Calculated properties

Task: estimate the MACE-MPA-0+D3(BJ) (machine-learned potential) result for Al2InY2N5 (R3m).
Answer: elastic tensor component C44 100.3 GPa, Poisson's ratio (Hill) 0.316, polycrystalline longitudinal sound velocity 7.075 km/s, isotropic aggregate VS 3.672 km/s and θD from elastic constants 540.4 K

Q: What does PBEsol+D3(BJ) give for Ga2PSb (P-4m2)?
A: The formation energy per atom is -0.15 eV per atom.

Task: estimate the DFT (PBEsol) result for AlAgMn6C2 (P4/mmm).
Answer: magnetization M 1.08 μB per atom

Task: estimate the DFT (PBEsol) result for YAlO3 (R-3c) (+1.5% biaxial strain in the (0001) plane, other dimensions held).
Answer: theoretical Eg (direct) 4.906 eV